| Formula | Space group | Theory | Result |
|---|---|---|---|
| IrPt2Zn3 | Cmmm | DFT (r2SCAN) | distance between the nearest iridium and zinc atoms 2.60 Å; distance between the nearest platinum and zinc atoms 2.60 Å |
| Sc-Cr-Pd compound ScCrPd$_6$ | P4/mmm | DFT (r2SCAN) | distance between the nearest chromium and palladium atoms 2.77 Å; shortest Pd–Pd distance 2.77 Å; distance between the nearest scandium and palladium atoms 2.78 Å |
| Cs$_2$RbMn$_2$Cl$_7$ (cesium rubidium manganese chloride) | I4/mmm | r2SCAN+U+rVV10 | distance between the nearest manganese and chlorine atoms 2.51 Å; distance between the nearest cesium and chlorine atoms 3.46 Å; distance between the nearest rubidium and chlorine atoms 3.52 Å |
| Ti-V-Fe compound TiV$_5$Fe$_6$ | Cmmm | DFT (r2SCAN) | distance between the nearest vanadium and iron atoms 2.52 Å; distance between the nearest titanium and iron atoms 2.57 Å |
| Nb4C2PS | P-6m2 | DFT (r2SCAN) | distance between the nearest niobium and carbon atoms 2.20 Å; distance between the nearest niobium and phosphorus atoms 2.58 Å; distance between the nearest niobium and sulfur atoms 2.63 Å |
| Rb2K2O(NO2)2 | Immm | DFT (r2SCAN) | distance between the nearest nitrogen and oxygen atoms 1.26 Å; distance between the nearest potassium and oxygen atoms 2.57 Å; distance between the nearest rubidium and oxygen atoms 2.71 Å |
| KCu$_2$H$_3$P$_2$O$_8$F$_2$ | C2/m | DFT (r2SCAN) | distance between the nearest hydrogen and oxygen atoms 0.97 Å; distance between the nearest phosphorus and oxygen atoms 1.50 Å; distance between the nearest phosphorus and fluorine atoms 1.61 Å; distance between the nearest copper and oxygen atoms 1.94 Å; distance between the nearest potassium and oxygen atoms 2.75 Å |
| KCO$_2$N$_3$ | P2$_1$/c | DFT (r2SCAN) | distance between the nearest carbon and nitrogen atoms 1.17 Å; distance between the nearest oxygen and nitrogen atoms 1.24 Å; distance between the nearest potassium and nitrogen atoms 2.87 Å |